PBEsol predicts that Si4Ge3Sn (space group R3m) has a computed band gap of 0.00 eV. PBEsol gives MgPt2Ni (space group Cmmm) (+4.5% [010]/[100] shear strain) a computed band gap of 0.00 eV. r2SCAN gives Mg2ZnO3 (space group I4/mmm) (under uniaxial strain of +1.6% in the [001] direction) a computed band gap of 3.00 eV. DD-PBE0 gives MgZn3Se4 (space group Pmm2) a computed band gap of 2.74 eV. DD-PBE0 predicts that orthorhombic perovskite ScAlO3 has a computed band gap of 7.32 eV. HISS+SOC predicts that PtCu (space group P4/nmm) (on the lattice of PtAu) has a computed band gap of 0.00 eV. DD-RSH-CAM gives Ca6Se3Te2S (space group C2/m) a computed band gap of 3.26 eV. HSE06 predicts that SrCaBr2 (space group R-3m) (under uniaxial strain of +3% in the [1-100] direction) has a computed band gap of 0.00 eV. HSE06 gives CuAgMnSbS4 (space group I-4) a computed band gap of 0.00 eV. OFR2 predicts that VMoF6 (space group R-3) (under uniaxial strain of +2.25% in the [11-20] direction) has a computed band gap of 0.33 eV. HSE12 predicts that Ag2CuAsS4 (space group I-4) has a computed band gap of 2.07 eV. rVV10 gives PtS2Cl2 (space group C2/m) (under uniaxial strain of +0.8% in the [010] direction) a computed band gap of 0.69 eV. HISS predicts that Zr3Se2 (space group I4/mmm) has a computed band gap of 0.00 eV. MS1 gives ZnMoN2 (space group P6_3mc) a computed band gap of 0.00 eV. PBEsol gives Pt2Cd (space group P-3m1) (on the lattice of Pt2Ag) a computed band gap of 0.00 eV. HSE06 predicts that IrAsTe (space group Pmn2_1) has a computed band gap of 0.63 eV. DD-r²SCANH gives MgZnSe2 (space group R3m) (pressurized to 1.5 GPa) a computed band gap of 3.37 eV. TASK predicts that BaAu2SiSe2Te2 (space group C2) (on the lattice of BaAg2SiSe2Te2) has a computed band gap of 1.13 eV. HSE06 predicts that Mn3Co4Ge (space group I4/mmm) (+1.6% biaxial strain in the (100) plane) has a computed band gap of 0.00 eV. HSEsol predicts that Zr5NbC2N4 (space group Amm2) has a computed band gap of 0.00 eV. r²SCAN+SOC predicts that Cu2HgSnS3Te (space group Cm) has a computed band gap of 0.00 eV. BLYP+D3(BJ) gives Cd4HgSTe4 (space group R3m) (remark: doubtful: the gap is so narrow that the bands may be crossed or inverted) a computed band gap of 0.03 eV. HSE06 gives LiSc2TaO6 (space group R3) ((0001) plane strained biaxially by +2.25%, remaining dimensions unchanged) a computed band gap of 5.91 eV. PBE0 predicts that KLiZnS2 (space group I-4m2) has a computed band gap of 4.38 eV.